A carbon-on-silicon antisite adjacent to scandium replacing silicon in 4H-silicon carbide in P63mc, hexagonal (4H polytype, charge 0, spin 1/2, on the hexagonal site of Si and the quasi-cubic site of Si, about Cs symmetry, nucleus: C with 3 Si at 1.86 to 1.87 Å, with the most spin) was studied in r2SCAN on HSE06 geometries (remark: in a test radical the isotropic part was over 25% off the all-electron value), where its isotropic HFCC for ¹³C equals 141 MHz and its ¹³C anisotropic hyperfine parameter b (A∥ = a + 2b) equals 61.6 MHz.

Within r2SCAN+rVV10, a single Mg atom adsorbed on Au(100) (remark: this method missed its lab check on barriers) is found to have an E_d (hopping, easiest direction) of 0.689 eV and an adatom–surface atom exchange barrier, E_ex of 0.296 eV.

Within r2SCAN+rVV10//rev-vdW-DF2, the reaction H2* → 2 H* on Al-terminated θ-CuAl2(001) precovered with 21.9 H per nm² (1.46 nm² cell) (remark: the same calculation in rev-vdW-DF2 missed its lab check on clean surfaces' barriers; the surface itself rearranges; the layer rearranges into a higher form than its reference, and a lower one may exist) is found to have a reverse activation energy relative to the separately adsorbed products of 0.83 eV, an apparent activation energy relative to the gas-phase reactant of 1.08 eV and a difference in gas-referenced transition-state energy between the covered and clean surfaces (covered − clean) of 0.57 eV.

Within r2SCAN on r2SCAN+rVV10 geometries, 2H-MoSe2:I (P63/mmc, [I] = 3.2×10²⁰ cm⁻³, 1% of Se sites) (layered bulk crystal, periodically repeated neutral dopants, lattice parameters fixed at the undoped r2SCAN+rVV10 values) (remark: not checked against measurements) is found to have a (E_F − E_CBM)_SOC − (E_F − E_CBM)_noSOC for the rigid-band pristine host with the same number of electrons of 0.000 eV.

Within r2SCAN+rVV10//rev-vdW-DF2, the reaction Sc(Me-amd)Cp2* → Sc(cyclo[CCHCHCHCH])(Me-amd)(Cp)* + H* on Al/Sc-terminated Al3Sc(111) precovered with 2.5 CH3CH(CH2)CH3 per nm² (2.03 nm² cell, Me-amd: N,N'-dimethylacetamidinate) (remark: the same calculation in rev-vdW-DF2 missed its lab check on clean surfaces' barriers) is found to have an activation energy from the adsorbed reactant of 1.41 eV.

Within r2SCAN+rVV10, a ferroelectric o-phase (Pca21) Hf0.5Zr0.5O2 (111) layer between two grounded Ru (0001) contacts (6 cation planes thick, ordered alloy, hcp Ru strained to fit the film, abrupt single-domain model, polarization counted from cubic fluorite, with In in place of all the outermost cations and 1/2 O removed for each outermost cation at its top interface, polarized toward the top interface) (remark: not checked against measurements) is found to have a fraction of the bulk out-of-plane polarization retained at the center of the film of 136 %.

Within HSE06 ΔSCF on r2SCAN geometries, an O atom (neighbours Ga at 1.91 Å (which has 5 O), In at 2.06 Å (6 O), In at 2.18 Å (6 O), In at 2.32 Å (6 O); 2.36 Å from the defect) at an O vacancy (charge +2; the missing O was bonded to 3 In and 1 Zn; nearest metals In at 2.3 Å, In at 2.3 Å, Zn at 2.5 Å, In at 2.5 Å and Ga at 3.4 Å) in amorphous In-Ga-Zn oxide (In:Ga:Zn = 3:2:1) (remark: not checked against measurements; a learned potential made the glass; includes a lasting rearrangement of the glass; without the cell's charged background, about 0.2 eV higher per unit of positive charge) is found to have an O 1s core-level binding energy shift relative to the O average in the defect-free film of 0.10 eV.

molybdenum at the coincidence-lattice interface of rhodium (111) with the nitrogen-terminated (0001) face of WC-type TaN (area per solute 1.00 nm², supercell with 16:13 surface cells, rotation angle 13.9°, in-plane strains in TaN of 1.5% and 1.5%) was studied in RPBE (remark: the same calculation in r2SCAN missed its lab check; an idealized interface, with no sites tried inside the TaN; the fracture surfaces are metastable), where its free-surface minus interface segregation energy per solute atom (Rice-Wang, negative = embrittling), with the solute on the TaN fracture surface equals 0.53 eV.

Within r2SCAN ΔSCF on r2SCAN+rVV10 geometries, an Al atom (in CH3AlCl; bonded to C and Cl, and to 3 O of the surface) of the adsorbed product of the step O-H* + AlMe2Cl → O-AlMeCl* + CH4 on hydroxylated monoclinic ZrO2 (001) facet with 7.5 μ-OH groups per nm² (coverage 0.93 × 10¹⁴ cm⁻²) (remark: its lab check passed, but had no case like this; its calibration, in a metal, may not carry over; the product may have lower forms) is found to have a binding energy E_b of the aluminum 2p3/2 level with respect to the vacuum level of the surface without adsorbates (calibrated to one measured line) of 78.45 eV.

The tungsten interstitial in wurtzite gallium nitride in P63mc, hexagonal (charge +1, spin 1/2, about Cs symmetry, nucleus: Ga with 2 N at 1.87 to 1.89 Å and 1 W at 2.34 Å, 2.34 Å from the atom with the most spin, mean of 2 alike) was studied in HSE06 (remark: the isotropic part lacks core polarization), where its principal value of A(⁶⁹Ga) closest to zero equals 75.8 MHz, its gallium-69 hyperfine parameter along the principal axis of second-strongest coupling equals 78.9 MHz and its ⁶⁹Ga principal hyperfine coupling constant (largest in magnitude) equals 122 MHz.

Within HSE06 on r2SCAN geometries, a Zn atom (bonded to 4 O; 3.50 Å from the defect) at interstitial H (charge -1; as a hydroxyl; nearest metals Ga at 2.4 Å, Ga at 2.5 Å, Zn at 2.8 Å, Ga at 2.8 Å and Zn at 3.3 Å) in amorphous Ga-Zn-O with Ga:Zn = 1:2 (remark: such values missed their lab check; a learned potential made the glass; it may ionize in a larger cell; metals trap two of the electrons, and in HSE06 such forms are almost never as stable as charge +1; includes a lasting rearrangement of the glass) is found to have a ⁶⁷Zn C_Q of 38.1 MHz.

Within transition-state theory on HSE06-D3(BJ)//r2SCAN+rVV10, the reaction Ta-O-H* + ZnEt2 → Ta-O-ZnEt* + C2H6 (next cycle's ligand exchange; following O-H* + TaCl5 → O-TaCl4* + HCl and then O-TaCl4* + H2O → O-TaCl3(OH)* + HCl and then O-TaCl3(OH)* + H2O → O-TaCl2(OH)2* + HCl and then O-TaCl2(OH)2* + H2O → O-TaCl(OH)3* + HCl and then O-TaCl(OH)3* + H2O → O-Ta(OH)4* + HCl; the grafted Ta is bonded to one O and one OH of the surface) on α-cristobalite SiO2(101) with 4.9 single silanols per nm² (1.63 nm² cell) (remark: r2SCAN+rVV10 missed its lab check on barriers) is found to have a log10(r/s⁻¹) per free site from the gas at 1 Torr and 300 °C of 4.2, a log10(r/s⁻¹) per free site from the gas at 1 Torr and 400 °C of 3.6, a log10(k_f/s⁻¹) at 100 °C starting from the adsorbed pre-reaction complex of 9.6, a log10(k_f/s⁻¹) at 200 °C starting from the adsorbed pre-reaction complex of 10.1, a log10(k_f/s⁻¹) at 300 °C starting from the adsorbed pre-reaction complex of 10.5 and a log10(k_f/s⁻¹) at 400 °C starting from the adsorbed pre-reaction complex of 10.7.

HCO/Mo(110) with 2.3 EtCp nm⁻² preadsorbed (cell cross-section 1.75 nm^2) was studied in rev-vdW-DF2, where its d_min(C–Mo), adsorbate C to surface Mo equals 2.15 Å, its d_min(O–Mo), adsorbate O to surface Mo equals 2.10 Å, its d(C–H) in the adsorbate equals 1.11 Å and its d(C–O) in the adsorbate equals 1.42 Å.

Within HISS, an O vacancy holding one H in amorphous SnO2 (mean over sites) (remark: a learned potential made the glass; not checked against measurements; some of its traps are shallow in r2SCAN, and may ionise in a larger cell; at some sites another trap is over 1 eV lower) is found to have a transition level ε(1+/1-) measured down from the CBM of -0.63 eV and an energy of the conduction band minimum relative to the (+1/-1) transition level, after any downhill hop at each charge of -1.05 eV.

N on C's site next to a vacancy of C in C in Fd-3m (charge 0, spin 1/2, about Cs symmetry, nucleus: N with 3 C at 1.47 to 1.48 Å, part of the defect, 2.74 Å from the atom with the most spin) was studied in PBEsol on HSE06 geometries (remark: may be spin-contaminated), where its ¹⁴N Fermi contact hyperfine constant equals 3.58 MHz, its ¹⁴N anisotropic hyperfine constant b (A∥ = a + 2b) equals 1.17 MHz, its ¹⁴N quadrupole coupling constant e²qQ/h equals -6.50 MHz and its N↑ − N↓ in the atom's Voronoi cell equals 0.020 electrons.

Within r2SCAN+rVV10 with HSE06 band edges, Ag on Mg's site in Mg3CdTe4 in P-43m (an ordered alloy, with the pure elements as reservoirs) (remark: not checked against measurements) is found to have a defect formation enthalpy with the Fermi energy at midgap of 2.29 eV and a ground-state defect charge for E_F − E_V = E_g/2 of -1 e.

Within r2SCAN, gold replacing aluminum in wurtzite aluminum nitride in P63mc, hexagonal (total magnetic moment 2 μB for q = +2 and 3 μB for q = +1) (remark: one charge would lose its carrier to a band) is found to have a ΔQ in the one-dimensional configuration coordinate diagram (+2/+1) of 2.58 amu^½ Å and a largest atomic displacement between the +2 and +1 charge states of 0.20 Å.

Within r2SCAN, an ordered alloy with Te on 1 of 8 P sites in InP in F-43m (neutral In8P7Te cell of symmetry F-43m, in tension along [111], other stresses relaxed) is found to have an ε_trans along [1-10] at ε_axial = +15% of -2.8 %, an ε_trans along [1-10] at ε_axial = +16.7% of -2.9 %, an ε_trans along [1-10] at ε_axial = +17.5% of -2.9 %, an ε_trans along [1-10] at ε_axial = +18.8% of -2.9 % and an ε_trans along [1-10] at ε_axial = +20% of -2.7 %.

Within r2SCAN, zirconium vacancy hopping in zirconium disilicide (ZrSi2) in Cmcm, orthorhombic (self-diffusion, cell axes ordered c < a < b, chemical potentials bounded by the elemental phases or by the onset of spontaneous vacancy formation, other compounds not considered) (remark: this method missed its lab check; a lower path may be missing; diffusion in real samples may be far faster) is found to have a Zr-rich activation energy for diffusion via equilibrium vacancies of 8.43 eV and a Si-rich activation energy for diffusion via equilibrium vacancies of 6.85 eV.

Within rev-vdW-DF2//r2SCAN+rVV10, CH4 adsorbed on Si(100)-(2×1), with one Br on each dimer atom (coverage 0.85 per nm², intact) (remark: not checked against measurements) is found to have a binding energy to the surface (negative if bound) of -0.10 eV.

interstitial H near the interface of SiO2 on the polar faces of 4H-SiC (model 3) (4.9 Å into the 4H-SiC from interface 1, the Si face, (0001), of 4H-SiC against SiO2, bonded to 1 C + 1 Si at charge +1, bonded to 3 Si at charge -1) was studied in TASK (remark: one site in one model; the same calculation in HSE06 missed its lab check), where its +1/-1 CTL referenced to the 4H-SiC VBM equals 1.53 eV.

H diffusion along the Cu Σ5(001) twist GB (fcc) was studied in r2SCAN (remark: this method missed its lab check), where its Q along [310] (formation + migration) equals 0.26 eV, its Q along [-130] (formation + migration) equals 0.26 eV, its activation energy in the easiest direction minus the bulk value equals -0.10 eV and its activation energy in the easiest direction minus the bulk value, plus the segregation energy equals -0.29 eV.

Within r2SCAN, an O atom (bonded to 1 In, 1 Ga and 1 Zn; 4.00 Å from the defect) at interstitial H (charge +1; as a hydroxyl; nearest metals Ga at 2.4 Å, Ga at 2.6 Å, In at 2.7 Å, Ga at 2.8 Å and Ga at 3.0 Å) in amorphous In-Ga-Zn oxide (In:Ga:Zn = 2:3:1) (remark: not checked against measurements; a learned potential made the glass; without the cell's charged background, about 0.2 eV higher per unit of positive charge; with the core hole its sign may differ) is found to have an initial-state O 1s binding energy relative to the average for oxygen in the defect-free film of 0.18 eV and an initial-state O 1s core-level shift (CLS) from the same atom's binding energy in the pristine structure of -0.04 eV.

Si-O bond cleavage in Si(C(CH3)3)(OH)2-OSiH3 by HF plus H3O⁺ in aqueous solution (low-k film or silane monolayer cluster model) (3 additional explicit water molecules, 1 M preassociated etchant, associative pathway) was studied in LC-ωPBE-D3(BJ)/SMD//B3LYP-D4 (remark: this method missed its lab check), where its relative free energy of the product complex (PC) at 25 °C, with the sum of the isolated reactants set to zero equals 16.8 kJ mol⁻¹.

Interstitial oxygen adjacent to interstitial oxygen in polar orthorhombic hafnium oxide in Pca21, orthorhombic (charge 0, at a 3-fold site of O, C1 symmetry, atom: the other of the defect's two O, with 1 O and 3 Hf as neighbours) was studied in r2SCAN, where its Einstein frequency along the stiffest axis (all other atoms fixed) equals 709 cm^-1, its middle principal Einstein frequency of the atom with the rest of the lattice held fixed equals 562 cm^-1 and its lowest vibrational wavenumber from the single-atom partial Hessian (all other atoms frozen) equals 309 cm^-1.

CHC(O)CO* → CHCO* + CO* on Ir(100) was studied in RPBE//rev-vdW-DF2, where its activation energy from the adsorbed reactant equals 0.06 eV.

Within r2SCAN+rVV10, the band of the antisymmetric deformation of CH3 bonded to Si (6 modes per cell) at the reacting site before the step O-SiMe3* + TiCl4 → O-TiCl3* + SiMe3Cl (earlier: SiMe3(NMe2) binds at O-H and loses NMe2 as HNMe2) on surface-hydroxylated α-Al2O3(0001) with bridge-bonded OH at an areal density of 15.3 nm⁻² (supercell cross-section 1.4 nm²) (remark: such values missed their lab check in r2SCAN+rVV10) is found to have a minimum harmonic wavenumber among the band's modes of 1448 cm^-1 and a harmonic wavenumber of the highest mode in the band of 1489 cm^-1.

non-polar orthorhombic (Pbcn) Hf0.75Zr0.25O2 with Mg on 3.12% of the cation sites and compensating vacancies on 1.56% of the O sites (stress-free, one quasi-random Hf23Zr8MgO63 cell) was studied in r2SCAN+rVV10 (remark: not checked against measurements), where its E − E_Pca2_1 equals 86.4 meV per formula unit.

heavily germanium-doped BP (F-43m, 1.3×10²¹ dopant atoms/cm³ on 3.12% of the boron sites) (periodic dopants in charge state q = 0, undoped lattice parameters from r2SCAN) was studied in r2SCAN (remark: the same calculation in HSE06 missed its lab check), where its spin-orbit-induced relative change in m*_opt of the undoped host at equivalent rigid-band electron doping equals 0.0 %.

Within rev-vdW-DF2, an ordered monolayer of the carboxylic acid C9H18O2 (R-COOH → RCOO* + H*, R = octyl, H* on a surface anion) on pristine (100) face of MgO (coverage 4.55 molecules nm⁻², 2 per surface cell) (remark: this kind of calculation missed its lab check; such tilts were far too large) is found to have an average tilt of the tails away from the perpendicular to the surface of 36 degrees.

Within HSE06, a dangling bond of Ge3≡Ge• type near the Ge(001)/SiO2 interface (located in Ge, interface 1 at a distance of 0.7 Å) (remark: one site in one model; this method failed its lab check on Si and SiC) is found to have a spacing of the (q/q−1) and (q+1/q) charge transition levels, U_eff = ε(q/q−1) − ε(q+1/q), at q = 0 of 0.38 eV.

Cl substituting for Ni at the coincidence interface of Pnma NiSi(010) with two sheets of graphene (most stable site, one solute atom per 1.13 nm², matched at 4:21 surface cells, rotated by 12.6°, graphene strained by 2.4% and 1%) was studied in r2SCAN+rVV10 (remark: an idealized interface, with no sites tried inside the graphene), where its shortest Cl-Si distance from the solute equals 2.22 Å, its shortest Cl-Ni distance from the solute equals 2.25 Å, its shortest Cl-C distance from the solute equals 2.93 Å, its Cl solute charge from Bader analysis equals -0.72 e and its Voronoi cell volume of the Cl solute equals 22.3 Å³.